r²SCAN run on hexagonal tungsten monocarbide finished: density of states within about 0.4 eV of the Fermi level = 0.144 states/eV per atom